DFT results

Crystal	Space group	System	Theory	Remark	Result
short-circuited TaN(111)/Pca2_1-ZrO₂(001)/TaN(111) heterostructure with each electrode terminated by its Ta plane	-	NaCl-type TaN strained onto a film of 8 cation planes, sharp-interface monodomain model, polarization relative to the cubic CaF₂-type structure	PBEsol on r2SCAN+rVV10 geometries	the same calculation in HSE06 missed its lab check; an electrode reconstructed	E_C − E_F at the interface that the polarisation points away from 0.72 eV; electron barrier height for polarization directed toward the interface 1.23 eV; hole barrier Φ_h at the interface with negative bound polarization charge 3.14 eV; hole injection barrier at the electrode to which the polarization points 2.62 eV
amorphous Si3N4 with 4.3 NH2 and 4.3 NH per nm²	-	reaction N-H* + Hf(MeCp)2Me(OMe) → N-Hf(MeCp)2Me* + MeOH (Hf(MeCp)2Me(OMe) = methoxo(methyl)bis(methylcyclopentadienyl)hafnium) at a full inhibitor layer of acetylacetone (enol) (bound by Hacac + NH2* → C5H7O2* + NH3; 3.4 per nm²), less one molecule per cell,, 1.16 nm² cell, gas at 10 Pa	transition-state theory on rev-vdW-DF2//r2SCAN+rVV10	not checked against measurements; a higher saddle may lie on the way; a spectator ligand has slipped on or left its metal; its edge-sharing tetrahedra may be unusually reactive; one patch of a glass that a learned potential made; the slab has a lower form; with estimated vibrations	log10 of the first-order rate constant for reaction of the adsorbed species, in s⁻¹, at 250 °C -23.0
short-circuited W(110)/Pca2_1-Hf₀.₅Zr₀.₅O₂(001)/W(110) heterostructure	-	8 cation planes thick, ordered alloy, bcc W strained to fit the film, abrupt single-domain model, polarization counted from cubic fluorite, with Nb in place of all the outermost cations and 1/2 O added for each outermost cation at its top interface, polarized away from the top interface	r2SCAN+rVV10	not checked against measurements	out-of-plane electric field in the film (negative when opposite to the polarization) 1.1 MV/cm
MoSi₂ (moly disilicide)	I4/mmm	Cu diffusion by exchange with a vacancy, occupying the Mo lattice site, associated with a missing Mo atom	optB86b-vdW on r2SCAN geometries	the same calculation in r2SCAN missed its lab check; may not be converged with the cell's size; an upper bound	diffusion activation energy at constant vacancy concentration 5.65 eV
elementary step C₂H₂* → CHC* + H* on the Al-terminated (001) surface of θ-phase CuAl₂ at a preadsorbed O coverage of 13.7 nm⁻²	-	simulation cell of 1.46 nm² in the surface plane	harmonic transition-state theory on r2SCAN+rVV10//rev-vdW-DF2	the same calculation in rev-vdW-DF2 missed its lab check on clean surfaces' barriers; the surface itself rearranges; the layer rearranges into a lower form than its reference; an adsorbed state may be short-lived; the layer has a lower arrangement that the search missed; counts from the reactant's rearranged layer; may include a further rebuilding of the surface	log10 of the forward rate constant in s⁻¹ at 200 °C -7.0; log10 of the forward rate constant in s⁻¹ at 300 °C -3.4; log10 of the forward rate constant in s⁻¹ at 400 °C -0.9
bixbyite indium sesquioxide	Ia3̄	Asᵢ center	DD-RSH-CAM	a lower state may be missing; an unsure finite-size correction; the host's gap may be too wide; this method missed its lab check	(+5/+3) level relative to the valence band maximum 1.89 eV; (+5/+3) level's depth below the conduction band minimum 1.79 eV
amorphous SiOCN with 11 at.% H (Si₄₀O₄₀N₁₈C₁₀H₁₄ model)	-	reaction Si-C + H2O → Si-OH + H-C of one molecule with one Si-C bond, lowest obtained in a survey of bonds of the same type	r2SCAN+rVV10	barely checked against measurements; the glass is a bond-switching model; probably about 0.2 eV too low, to judge by coupled cluster on molecules	energy of the transition state with respect to the separated reactants (free molecule and glass) 0.39 eV
(0001)-oriented SiC (4H polytype) with one hydrogen atom bonded to each uppermost silicon atom	-	band of the Si-H stretch of SiH bonded to three C (12 modes per cell), lateral cell size 1.0 nm²	rev-vdW-DF2	-	intensity-weighted mean harmonic frequency 2133 cm-1
a free-standing (001) film of 8 cation layers cut from anatase (I41/amd) TiO2	-	bare	r2SCAN+rVV10	the same calculation in HSE06 missed its lab check; the k-mesh can miss a band edge	ionisation energy from the bulk band edge (mean of both faces) 7.24 eV
gas-phase reaction TaCl4(NEt2) → TaCl3(NEt2) + Cl	-	-	ωB97M-V//PBE0-D3(BJ)	-	BDE at 298 K 358.9 kJ mol⁻¹; Gibbs free energy of reaction at 298 K and 1 bar 315 kJ mol⁻¹; Gibbs free energy of reaction at 500 K and 1 bar 285 kJ mol⁻¹; Gibbs free energy of reaction at 700 K and 1 bar 255 kJ mol⁻¹
MnP-type iridium monosilicide	-	-	rev-vdW-DF2	has imaginary modes	maximum phonon frequency without LO-TO splitting 432 cm-1; phonon zero-point energy 0.042 eV per atom; phonon entropy at 298 K per mole of formula units 60.2 J/(mol K)
a shorted capacitor of polar (Pca21) Hf0.5Zr0.5O2 (001) between Mo(110) electrodes	-	8 cation planes thick, ordered alloy, bcc Mo strained to fit the film, abrupt single-domain model, polarization counted from cubic fluorite, with 1/2 O removed for each outermost cation at its top interface, polarized toward the top interface	r2SCAN+rVV10	not checked against measurements	P_z(film center)/P_z(bulk) 91 %